DFT results

Task: estimate the PBEsol on HSE06 bands+SOC result for SnCa2Se3 [P-3m1].
Answer: direction-averaged μ_e at room temperature 93.81 cm²/Vs, basal-plane electron mobility at room temperature 109.8 cm²/Vs, c-axis component of the electron mobility tensor at room temperature 61.75 cm²/Vs, hole mobility at room temperature averaged over x, y and z 48.65 cm²/Vs, in-plane (ab) hole mobility at room temperature 36.70 cm²/Vs and out-of-plane (c-axis) hole mobility at room temperature 72.56 cm²/Vs

Task: estimate the DD-RSH-CAM result for Ca2NH (calcium nitride hydride) [R3m].
Answer: calculated energy gap 3.6 eV

Task: estimate the HISS+SOC result for BiSnHgAs [I212121].
Answer: calculated energy gap 0.0 eV

Task: estimate the PET-OMat-S (machine-learned potential) result for PtRh [R-3m] (remark: without LO-TO splitting).
Answer: top zone-centre optical mode 229 cm^-1

Task: estimate the HSE06 result for Al4N2PSb [Pm].
Answer: density of electronic states g(E) within roughly 0.2 eV on either side of the Fermi level 0.094 states/eV per atom

Q: What does PET-OMAD-S (machine-learned potential) give for GaInPAs [P3m1] (under biaxial strain of +0.8% in the (10-10) plane)?
A: The frequency of the lowest Γ-point optical mode (negative values denote imaginary frequencies) is 32.28 cm^-1.

Task: estimate the PBEsol result for ZnMgGe2As4 [Pc] (remark: without LO-TO splitting).
Answer: top zone-centre optical mode 301 cm^-1

Q: What does HSE06 give for Cr2GaC (chromium gallium carbide) [R3m]?
A: The density of electronic states g(E) within roughly 0.2 eV on either side of the Fermi level is 0.277 states/eV per atom and the average v_F is 4.499 10⁵ m/s.